First-principles data

[PBEsol] cubic Mo (No. 229), step along [001] on the (110) surface, unreconstructed, one layer high, from the vicinal (210) surface with terraces 6.6 Å wide (remark: such dipoles came out smaller than the few measured ones): step dipole moment per period (positive if it lowers the work function) = 0.277 D
[LDA on rescaled PBEsol geometries] cubic Ru-Al compound RuAl (No. 221), step along [010] on the Al-ended (100) surface, unreconstructed, one layer high, from the vicinal (501) surface with terraces 14.9 Å wide, second lowest-energy edge termination in PBEsol at midway chemical potentials, whose least coordinated atom is Al with 8 neighbours, with 0.5 fewer Al atoms per period than the crystal and its terraces would have (remark: such dipoles came out smaller than the few measured ones): step dipole moment per period (positive if it lowers the work function) = -0.645 D
[LDA on rescaled PBEsol geometries] NiSi2 (nickel silicide), A step (close-packed, with a square microfacet) on the (111) surface, fluorite structure, unreconstructed, terrace ending in a whole Si-Ni-Si layer, one layer high, from the vicinal (112) surface with terraces 8.8 Å wide, lowest-energy edge termination in PBEsol at midway chemical potentials, whose least coordinated atom is Si with 5 neighbours, stoichiometric (remark: such dipoles came out smaller than the few measured ones): step dipole moment per period (positive if it lowers the work function) = -0.300 D
[PBEsol] cubic Ni-Al compound NiAl (No. 221), step along [001] on the (110) surface, unreconstructed, one layer high, from the vicinal (320) surface with terraces 10.1 Å wide, second lowest-energy edge termination in PBEsol at midway chemical potentials, whose least coordinated atom is Ni with 8 neighbours, with 0.5 fewer Al atoms per period than the crystal and its terraces would have (remark: such dipoles came out smaller than the few measured ones): step dipole moment per period (positive if it lowers the work function) = 0.107 D
[RPBE on rescaled PBEsol geometries] cubic Cu (No. 225), A step (close-packed, with a square microfacet) on the (111) surface, unreconstructed, one layer high, from the vicinal (223) surface with terraces 10.2 Å wide (remark: such dipoles came out smaller than the few measured ones): step dipole moment per period (positive if it lowers the work function) = 0.118 D
[r2SCAN+rVV10 on rescaled PBEsol geometries] cubic Al (No. 225), B step (close-packed, with a triangular microfacet) on the (111) surface, unreconstructed, one layer high, from the vicinal (331) surface with terraces 5.7 Å wide (remark: rough, as it depends on the slab's thickness; such dipoles came out smaller than the few measured ones): step dipole moment per period (positive if it lowers the work function) = 0.024 D
[LDA on rescaled PBEsol geometries] MoSi2, step along [3-31] on the (110) surface, C11b structure, unreconstructed, one layer high, from the vicinal (4 3 -3) surface with terraces 7.9 Å wide (remark: such dipoles came out smaller than the few measured ones): step dipole moment per period (positive if it lowers the work function) = 0.062 D
[PBEsol] TiN (Fm-3m), step along [010] on the (100) surface, unreconstructed, one layer high, from the vicinal (501) surface with terraces 10.5 Å wide (remark: rough, as it depends on the slab's thickness; such dipoles came out smaller than the few measured ones): step dipole moment per period (positive if it lowers the work function) = 0.004 D